Crystal, Space group, Case, Functional, Defect formation energy [eV]
Cu2HgSnTe2Se2, C2, "neutral copper-site vacancy, Cu-rich", r2SCAN+rVV10, 0.35
LaO(O2), Cmcm, "neutral La vacancy, La-rich", DFT (r2SCAN), 12.73
KAg3Te2, C2/m, "neutral silver-site vacancy, Ag-rich", r2SCAN+rVV10, 0.33
NiMnSc2O6, P21/c, "neutral Mn vacancy, Mn-rich", r2SCAN+U, 8.62